DFT results

Y2Fe5B4 (Fmmm) / r2SCAN meta-GGA / reflectivity (450 nm) 45 % / reflectivity (550 nm) 46 % / reflectivity (633 nm) 47 % / reflectivity (650 nm) 48 %
LaNi₃Si₂ (P6₃/mmc) / r2SCAN meta-GGA / reflectivity (450 nm) 48 % / reflectivity (550 nm) 47 % / reflectivity (633 nm) 49 % / reflectivity (650 nm) 50 %
GaSr₆Zn₅ (Cmmm) / r2SCAN meta-GGA / reflectivity (450 nm) 64 % / reflectivity (550 nm) 63 % / reflectivity (633 nm) 63 % / reflectivity (650 nm) 62 %
CaGa₄Mg₈ (I4/mmm) / r2SCAN meta-GGA / reflectivity (450 nm) 76 % / reflectivity (550 nm) 74 % / reflectivity (633 nm) 76 % / reflectivity (650 nm) 76 %
Ba₄O₁₂Pa₃V (Im-3m) / r2SCAN meta-GGA / reflectivity (450 nm) 13 % / reflectivity (550 nm) 12 % / reflectivity (633 nm) 18 % / reflectivity (650 nm) 18 %
Ge₂Pt₂Sr (P4/nmm) / r2SCAN meta-GGA / reflectivity (450 nm) 46 % / reflectivity (550 nm) 60 % / reflectivity (633 nm) 68 % / reflectivity (650 nm) 69 %
IrPdSc₂ (P4/mmm) / r2SCAN meta-GGA / reflectivity (450 nm) 33 % / reflectivity (550 nm) 48 % / reflectivity (633 nm) 51 % / reflectivity (650 nm) 52 %
CeCo4B (P6/mmm) / r2SCAN meta-GGA / reflectivity (450 nm) 57 % / reflectivity (550 nm) 58 % / reflectivity (633 nm) 60 % / reflectivity (650 nm) 61 %
In₂RhZr (I4/mmm) / r2SCAN meta-GGA / reflectivity (450 nm) 56 % / reflectivity (550 nm) 57 % / reflectivity (633 nm) 59 % / reflectivity (650 nm) 60 %
CaHf2ZrN4 (Imma) / r2SCAN meta-GGA / reflectivity (450 nm) 7 % / reflectivity (550 nm) 51 % / reflectivity (633 nm) 70 % / reflectivity (650 nm) 70 %
CuNbTaTe₄ (Pm) / r2SCAN meta-GGA / reflectivity (450 nm) 38 % / reflectivity (550 nm) 35 % / reflectivity (633 nm) 34 % / reflectivity (650 nm) 33 %
Bi₅Ca (Cmmm) / r2SCAN+rVV10 / reflectivity (450 nm) 73 % / reflectivity (550 nm) 75 % / reflectivity (633 nm) 73 % / reflectivity (650 nm) 72 %
Ga₂Sc (I4₁/amd) / r2SCAN meta-GGA / reflectivity (450 nm) 59 % / reflectivity (550 nm) 63 % / reflectivity (633 nm) 62 % / reflectivity (650 nm) 61 %
CaCu₂Mg₃ (P6/mmm) / r2SCAN meta-GGA / reflectivity (450 nm) 72 % / reflectivity (550 nm) 79 % / reflectivity (633 nm) 80 % / reflectivity (650 nm) 81 %
Ca₂Ga₄Ir₃Ru (P-4m2) / r2SCAN meta-GGA / reflectivity (450 nm) 57 % / reflectivity (550 nm) 60 % / reflectivity (633 nm) 63 % / reflectivity (650 nm) 63 %
Sc2PdGe (P21/m) / r2SCAN meta-GGA / reflectivity (450 nm) 42 % / reflectivity (550 nm) 52 % / reflectivity (633 nm) 54 % / reflectivity (650 nm) 55 %
Rh6IrAl (P4/mmm) / r2SCAN meta-GGA / reflectivity (450 nm) 70 % / reflectivity (550 nm) 77 % / reflectivity (633 nm) 78 % / reflectivity (650 nm) 78 %
SrCuIn4 (Cmcm) / r2SCAN meta-GGA / reflectivity (450 nm) 69 % / reflectivity (550 nm) 72 % / reflectivity (633 nm) 74 % / reflectivity (650 nm) 74 %
Ga₄Ni₅V (P4/mmm) / r2SCAN meta-GGA / reflectivity (450 nm) 45 % / reflectivity (550 nm) 45 % / reflectivity (633 nm) 52 % / reflectivity (650 nm) 52 %
GeLaPt (P-6m2) / r2SCAN meta-GGA / reflectivity (450 nm) 34 % / reflectivity (550 nm) 41 % / reflectivity (633 nm) 54 % / reflectivity (650 nm) 55 %
Fe3Rh2 (I4/mmm) / r2SCAN meta-GGA / reflectivity (450 nm) 58 % / reflectivity (550 nm) 56 % / reflectivity (633 nm) 56 % / reflectivity (650 nm) 56 %
GaNiSb (F-43m) / r2SCAN meta-GGA / reflectivity (450 nm) 58 % / reflectivity (550 nm) 67 % / reflectivity (633 nm) 56 % / reflectivity (650 nm) 54 %
CuGaGeHf (P4/nmm) / r2SCAN meta-GGA / reflectivity (450 nm) 45 % / reflectivity (550 nm) 43 % / reflectivity (633 nm) 54 % / reflectivity (650 nm) 55 %
Cu₈Ge₂Si (Immm) / r2SCAN meta-GGA / reflectivity (450 nm) 46 % / reflectivity (550 nm) 45 % / reflectivity (633 nm) 54 % / reflectivity (650 nm) 61 %